Simulation summary

formula & symmetry & case & method & remark & principal ¹²¹Sb hyperfine value (smallest in size) [MHz] & principal ¹²¹Sb hyperfine value (middle in size) [MHz] & principal ¹²¹Sb hyperfine value (largest in size) [MHz] \\
\hline
silicon-I & - & Sb–C defect pair (Sb_Si–Cᵢ), charge +2, spin 1/2, about Cs symmetry, nucleus: Sb with 4 Si at 2.57 to 2.68 Å, part of the defect, 3.86 Å from the atom with the most spin & HSE & the isotropic part lacks core polarization & -15.9 & -18.2 & -18.3 \\
monoclinic zirconium dioxide & P2₁/c, No. 14 & Zr-site Sb (Sb_Zr), charge 0, spin 1/2, about C1 symmetry, nucleus: Sb with 6 O at 2.01 to 2.30 Å, part of the defect and with the most spin & HSE & this charge is never the stable one; the isotropic part lacks core polarization & 16020 & 16028 & 16260 \\